{"compound": "Li12N6U", "space_group": "R-3", "method": "DFT-r2SCAN", "distance to the next valence band [eV]": 0.01}
{"compound": "alpha-O2Se", "method": "r2SCAN+rVV10", "distance to the next valence band [eV]": 0.00}
{"compound": "Ba2CaCl6", "space_group": "Immm", "method": "r2SCAN+rVV10", "distance to the next valence band [eV]": 0.03}
{"compound": "CsLiLaCl5", "space_group": "C2/c", "method": "r2SCAN+rVV10", "distance to the next valence band [eV]": 0.00}
{"compound": "F5SiTl", "space_group": "Imm2", "method": "DFT-r2SCAN", "distance to the next valence band [eV]": 1.12}
{"compound": "CsMg2Rb3Sn2", "space_group": "Pm", "method": "DFT-r2SCAN", "distance to the next valence band [eV]": 0.19}
{"compound": "Cd4TeS3", "space_group": "R3m", "method": "r2SCAN+rVV10", "distance to the next valence band [eV]": 0.00}
{"compound": "O12Pa3SbTl4", "space_group": "Im-3m", "method": "DFT-r2SCAN", "distance to the next valence band [eV]": 0.00}
{"compound": "C12H22CdCl2N4S2", "space_group": "P-1", "method": "r2SCAN+rVV10", "distance to the next valence band [eV]": 0.18}
{"compound": "AuInSe2", "space_group": "P4_2/m", "method": "r2SCAN+rVV10", "distance to the next valence band [eV]": 0.29}
{"compound": "HO2Tb", "space_group": "P2_1/m", "method": "DFT-r2SCAN", "distance to the next valence band [eV]": 0.37}
{"compound": "DyK2O8RbV2", "space_group": "P-3m1", "method": "DFT-r2SCAN", "distance to the next valence band [eV]": 0.00}
{"compound": "double perovskite Ba2CaMoO6", "method": "DFT-r2SCAN", "distance to the next valence band [eV]": 0.00}
{"compound": "O8PaRbV2", "space_group": "P-3m1", "method": "DFT-r2SCAN", "distance to the next valence band [eV]": 0.00}
{"compound": "C6H8O4", "space_group": "P-1", "method": "r2SCAN+rVV10", "distance to the next valence band [eV]": 0.11}
{"compound": "InO3Sb", "space_group": "R3m", "method": "DFT-r2SCAN", "distance to the next valence band [eV]": 0.26}
{"compound": "C16H14S4", "space_group": "P21/c", "method": "r2SCAN+rVV10", "distance to the next valence band [eV]": 0.00}
{"compound": "Np3O12RbTl2", "space_group": "R-3m", "method": "DFT-r2SCAN", "distance to the next valence band [eV]": 0.60}
{"compound": "C22H14", "space_group": "P2_1", "method": "r2SCAN+rVV10", "distance to the next valence band [eV]": 0.37}
{"compound": "Al3F12K2Tl", "space_group": "R-3m", "method": "DFT-r2SCAN", "distance to the next valence band [eV]": 1.96}
{"compound": "BrH2N3Sr6", "space_group": "P-3m1", "method": "DFT-r2SCAN", "distance to the next valence band [eV]": 0.00}
{"compound": "Ca2SnSrTe4", "space_group": "P2/m", "method": "r2SCAN+rVV10", "distance to the next valence band [eV]": 0.54}
{"compound": "CaMg2O6W", "space_group": "R3", "method": "DFT-r2SCAN", "distance to the next valence band [eV]": 0.10}
{"compound": "Ba3O6RhY", "space_group": "R-3c", "method": "DFT-r2SCAN", "distance to the next valence band [eV]": 0.00}
{"compound": "Ba2Ga2O6Sr", "space_group": "I4/mmm", "method": "DFT-r2SCAN", "distance to the next valence band [eV]": 0.08}
{"compound": "Ba2F2Se3Sn", "space_group": "Pnma", "method": "r2SCAN+rVV10", "distance to the next valence band [eV]": 0.00}
{"compound": "BaCsErO3", "space_group": "Cmcm", "method": "DFT-r2SCAN", "distance to the next valence band [eV]": 0.00}
{"compound": "K4HfS4", "space_group": "P-1", "method": "r2SCAN+rVV10", "distance to the next valence band [eV]": 0.00}
{"compound": "C13H12AlCl3N2", "space_group": "P-1", "method": "r2SCAN+rVV10", "distance to the next valence band [eV]": 0.03}
{"compound": "Sr3La2UAs6", "space_group": "C2/m", "method": "r2SCAN+rVV10", "distance to the next valence band [eV]": 0.18}
{"compound": "C10H9BrO5", "space_group": "P-1", "method": "r2SCAN+rVV10", "distance to the next valence band [eV]": 0.07}
{"compound": "Zn2SnSiP4", "space_group": "I-4", "method": "DFT-r2SCAN", "distance to the next valence band [eV]": 0.00}